Simulation summary

## SrCaSn2Te2S2 (space group P2/m)
vdW-DF2 results
remark: doubtful: the cell and its end members may not have kept one structure
enthalpy of mixing ΔH_mix from the P2/m end members SrCaSn2Te4 and SrCaSn2S4: 109.1 meV atom⁻¹